Simulation summary

- wurtzite AlN, complex of B replacing Al and a N interstitial (B$_{\mathrm{Al}}$–N$_{\mathrm{i}}$), charge +3, Cs symmetry, local vibrational mode: the 2nd highest of 5: r²SCAN (remark: the structure may be metastable in r2SCAN) isotopic shift Δν in the harmonic approximation (¹⁰B relative to ¹¹B at the B atom of the defect) 38.6 1/cm
- Hf$_{0.5}$Zr$_{0.5}$O$_2$:Sr,W (6.25 and 6.25 cat%, respectively) in the monoclinic P21/c phase, fully relaxed, single Hf$_{14}$Zr$_{14}$Sr$_2$W$_2$O$_{64}$ SQS: LDA (remark: not checked against measurements) energy relative to the polar orthorhombic Pca2_1 phase -25.0 meV per formula unit
- gas-phase protolysis Ti(N(CH3)2)3Cp + HCOOH → Ti(N(CH3)2)2(HCOO)Cp + HN(CH3)2: transition-state theory with Eckart tunneling on ωB97M-V//ωB97X-D3(BJ) (remark: this method missed its lab check on rates; a lower saddle may exist; overstated, as the saddle lies below the reactants) log10 P$_{rxn}$ (per collision, T = 100 °C, high-pressure limit) -0.3, log10 P$_{rxn}$ (per collision, T = 200 °C, high-pressure limit) -1.5, log10 P$_{rxn}$ (per collision, T = 300 °C, high-pressure limit) -2.5, log10 P$_{rxn}$ (per collision, T = 400 °C, high-pressure limit) -3.1
- baddeleyite-type HfO$_2$, complex of La replacing Hf and Nb replacing Hf (La$_{\mathrm{Hf}}$–Nb$_{\mathrm{Hf}}$), charge +2, spin 1, about C1 symmetry, nucleus: O with 2 Hf at 2.04 to 2.09 Å, 1 O at 2.09 Å and 1 La at 2.35 Å, 6.05 Å from the atom with the most spin: HSE06 smallest-magnitude principal value of the ¹⁷O hyperfine tensor 8.57 MHz, intermediate-magnitude principal value of the ¹⁷O hyperfine tensor 9.27 MHz, ¹⁷O A-tensor eigenvalue of largest magnitude -106 MHz, core spin-polarisation contribution to A$_{iso}$(¹⁷O) 32.9 MHz
- migration of P along a Σ3 [1-10](112) symmetric tilt grain boundary in fcc-Rh: GGA-PBEsol (remark: the same calculation in r2SCAN missed its lab check) ΔE$_{seg}$ (reference: most stable solute site in bulk Rh, negative = segregation favored) -1.27 eV
- non-crystalline Ga-Zn oxide of metal composition Ga:Zn = 5:1, Zn atom (bonded to 4 O; 2.49 Å from the defect) at an O vacancy holding two H (charge +2; as one H on metal and a hydroxyl; the missing O was bonded to 2 Ga and 1 Zn; nearest metals Ga at 1.8 Å, Ga at 2.1 Å, Zn at 2.5 Å, Ga at 2.9 Å and Ga at 3.1 Å): r²SCAN (remark: not checked against measurements; a learned potential made the glass; without the cell's charged background, about 0.2 eV higher per unit of positive charge; with the core hole its sign may differ) Zn 1s binding energy shift without final-state effects, relative to the Zn average in the defect-free film 0.13 eV, initial-state ΔBE(Zn 1s) vs. the same atom without the defect 0.53 eV
- rutile (TiO$_2$), Ag replacing Ti (Ag$_{\mathrm{Ti}}$), charge -2, spin 1/2, about C2h symmetry, nucleus: Ag with 6 O at 2.10 to 2.30 Å, part of the defect and with the most spin: PBEsol on HSE06 geometries (remark: transition-metal guests' couplings missed their lab check; the orbital term is left out, and may be large) isotropic hyperfine coupling constant of ¹⁰⁷Ag 36.1 MHz, silver-107 anisotropic hyperfine interaction parameter b (with A∥ = a + 2b) -27.4 MHz
- SiHI2 adsorbed on Ru/Si-terminated CsCl-type RuSi(110) precovered with 16.5 Ru per nm², 0.97 nm² cell: rev-vdW-DF2 (remark: this method missed its lab check on clean surfaces; the program warned about an electronic state; an adsorbed state may be short-lived) formation energy w.r.t. HI(g) + SiH$_4$(g) + H$_2$(g) -3.27 eV, adsorption energy relative to that on the clean surface (positive = destabilized) 0.24 eV
- O$_2$ on Ge(100)(2×1) with a single SH and a single H on each dimer, the SH groups aligned on one side of the row, undissociated, 0.78 molecules/nm²: r2SCAN+rVV10 (remark: at best metastable, as a reacted form is lower in r2SCAN+rVV10) Q$_{Bader}$(adsorbate), net -0.02 e, vacuum-level change caused by the adsorbate -0.01 eV, adsorbate magnetic moment, Hirshfeld spin analysis, magnitude 1.98 μ_B
- hydroxylated α-Al2O3(0001), with 15.3 bridging OH per nm², C atom (in a molecule with no bond to the surface; bonded to 3 H and C; one of 2 alike) of intact adsorbed 3-hexyne, coverage 0.73 per nm²: r2SCAN+rVV10 carbon–hydrogen bond length 1.09 angstrom, bond distance R(C–C) 1.53 angstrom, height z (z = 0 at the top heavy atom of the adsorbate-free surface) 3.1 angstrom
- gas-phase conversion of SiH$_3$N(CH$_3$)$_2$ to SiH$_3$OOH via protonolysis by H$_2$O$_2$ with release of HN(CH$_3$)$_2$: PBE0-D3(BJ)//ωB97X-D3(BJ) molar reaction enthalpy Δ$_r$H at T = 298 K -26.6 kJ mol⁻¹
- amorphous InGaZnO4 (cooled at 3 K/ps), In atom (with a share of the trapped electrons; neighbours O at 2.14, 2.22 and 2.29 Å; nearest metal In at 2.98 Å; 1.41 Å from the defect) at an O vacancy (charge 0; the missing O was bonded to 2 In and 1 Ga; nearest metals In at 1.4 Å, In at 2.3 Å, Ga at 2.4 Å, In at 3.1 Å and Zn at 3.2 Å): r²SCAN (remark: such values missed their lab check, which had only other elements; a learned potential made the glass) nuclear quadrupole interaction constant C_Q(¹¹⁵In) 319 MHz, quadrupolar asymmetry 0.40
- argutite (GeO$_2$), complex of F replacing O and N replacing O (F$_{\mathrm{O}}$–N$_{\mathrm{O}}$), charge +1, spin 1/2, about C2v symmetry, nucleus: Ge with 4 O at 1.81 to 1.89 Å, 1 N at 1.89 Å and 1 F at 2.07 Å, 1.89 Å from the atom with the most spin, mean of 2 alike: PBEsol on HSE06 geometries ⁷³Ge NQCC (eQV_zz/h) 42.9 MHz, Voronoi atomic spin population ρ -0.006 electrons
- non-crystalline In-Zn oxide of metal composition In:Zn = 2:1, In atom (bonded to 5 O; 2.38 Å from the defect) at interstitial H (charge -1; as a hydroxyl; nearest metals In at 2.4 Å, In at 2.7 Å, In at 2.7 Å, In at 3.3 Å and In at 3.4 Å): r²SCAN (remark: not checked against measurements; a learned potential made the glass; it may ionize in a larger cell; metals trap two of the electrons, and in HSE06 such forms are almost never as stable as charge +1; without the cell's charged background, about 0.2 eV higher per unit of positive charge; with the core hole its sign may differ) In 1s binding energy shift without final-state effects, relative to the In average in the defect-free film -0.12 eV, initial-state ΔBE(In 1s) vs. the same atom without the defect 0.40 eV
- amorphous In-Ga-Zn oxide (In:Ga:Zn = 1:3:6), O atom (bonded to 1 Ga and 2 Zn; 2.97 Å from the defect) at an O vacancy holding two H (charge +2; as one H on metal and a hydroxyl; the missing O was bonded to 4 Zn; nearest metals Zn at 1.8 Å, Zn at 2.1 Å, Zn at 2.7 Å, Zn at 2.9 Å and Ga at 3.5 Å): r²SCAN (remark: such values missed their lab check; a learned potential made the glass) ¹⁷O NMR quadrupolar coupling parameter C_Q 4.04 MHz, quadrupolar asymmetry 0.13
- Sc-substituted InGaZnO$_4$ (R3m, 11.1% of the In sublattice, 1.4×10²¹ cm⁻³), crystal with separate Ga and Zn layers, neutral dopants in a periodic supercell, undoped r2SCAN lattice parameters, without SOC: LAK on r2SCAN geometries (remark: not checked against measurements) mean position above E$_v$ of the Sc d level in the conduction band 5.16 eV, lower edge of the Sc d level in the conduction band relative to the VBM 4.85 eV, top of the Sc-derived d level resonant in the conduction band, referenced to E$_v$ 5.62 eV, proportion of states occupied in the conduction-band Sc d level 0.0 %, Sc character of the Sc d level in the conduction band 65 %
- conversion of adsorbed Ir(chd) into adsorbed Ir(cyclo[CH$_2$CHCHCHCHCH]) plus adsorbed H on iridium (211), chd: 1,3-cyclohexadiene: harmonic transition-state theory on r2SCAN+rVV10//rev-vdW-DF2 (remark: the same calculation in rev-vdW-DF2 missed its lab check on barriers; the barrier may be far too high, as the path may not begin at the reactant's lowest pose) log10 of the forward rate coefficient in s⁻¹ at 200 °C 10.6, log10 of the forward rate coefficient in s⁻¹ at 300 °C 11.0, log10 of the forward rate coefficient in s⁻¹ at 400 °C 11.3, lg(k$_{rev}$/s⁻¹) at 300 °C, site-normalised, unit coverages 4.0
- the gas-phase dissociative ionization e⁻ + SnMe3Et → SnMe3 + C2H5⁺ + 2 e⁻: CCSD(T)//ωB97X-D3(BJ) (remark: not checked against measurements) 0 K thermochemical limit for the reaction 10.94 eV
- conversion of [Co(H$_2$O)$_6$]²⁺ to [Co(C$_6$H$_{18}$N$_4$)(H$_2$O)$_2$]²⁺ in water with uptake of one C$_6$H$_{18}$N$_4$ and loss of 4 H$_2$O, ligand, in any protonation state: triethylenetetramine: LC-ωPBE-D3(BJ)/SMD//B3LYP-D4 with no outer waters (remark: the same calculation in ωB97M-V/SMD missed its lab check; the method's mean absolute error on like measurements is 10.4 log units) log10 of the association constant at 25 °C 30.1
- non-crystalline In-Ga oxide of metal composition In:Ga = 3:1, O atom (bonded to 4 In; 3.45 Å from the defect) at an O vacancy holding one H (charge -1; as H on metal; the missing O was bonded to 4 In; nearest metals In at 2.0 Å, In at 2.3 Å, In at 2.3 Å, In at 2.3 Å and In at 3.6 Å): HSE06 on r2SCAN geometries (remark: such values missed their lab check; a learned potential made the glass; it may ionize in a larger cell; metals trap two of the electrons, and in HSE06 such forms are almost never as stable as charge +1) ¹⁷O NMR quadrupolar coupling parameter C_Q 2.91 MHz
- tantalum on the Al sublattice at the Σ5 (310)[001] symmetric tilt grain boundary in L1₂-ordered Al$_3$Sc, boundary loaded with 0.95 solute atoms per nm²: GGA-PBEsol (remark: not checked against measurements) minimum E$_{seg}$ with respect to an equivalent bulk Al$_3$Sc site (negative if bound) -1.43 eV
- a shorted capacitor of polar (Pca21) Hf0.5Zr0.5O2 (001) between Ti-ended TiN(111) electrodes, 8 cation planes thick, ordered alloy, rock-salt TiN strained to fit the film, abrupt single-domain model, polarization counted from cubic fluorite, with W in place of all the outermost cations and 1 O added for each outermost cation at its top interface, polarized toward the top interface: r2SCAN+rVV10 (remark: not checked against measurements) out-of-plane zero-field polarization of the structure at the film center, relative to cubic fluorite 64.9 μC cm⁻², through-thickness strain in the middle of the film relative to bulk strained to the same in-plane lattice -0.6 %, mean out-of-plane polar shift between the cation and anion sublattices in the bulk 0.29 angstrom
- TaP (I41md), free-standing 1.14 nm thick (001) film, 8 atomic layers, unlike faces with the top one Ta-terminated, with 9 N atoms/nm² adsorbed in an ordered layer on the top face, 300 K, current along the less conductive in-plane <100> axis: PBEsol on rescaled r2SCAN geometries (remark: not checked against measurements) ballistic conductance per unit width at E − E$_F$ = -0.2 eV 7.50 G₀/nm, ballistic conductance per unit width at E − E$_F$ = -0.1 eV 6.54 G₀/nm, ballistic conductance per unit width at E − E$_F$ = +0.1 eV 3.89 G₀/nm, ballistic conductance per unit width at E − E$_F$ = +0.2 eV 3.01 G₀/nm
- beta-Si3N4 (P63/m), Mg on Si's site next to Ti on Si's site, net spin 0 μB at charge 0 and 1 μB at charge -1, in a metastable form at charge -1: DD-r2SCAN (remark: from an extrapolated curve; such values missed their lab check) Franck–Condon relaxation energy in charge state 0 after a vertical transition from charge state -1 1.86 eV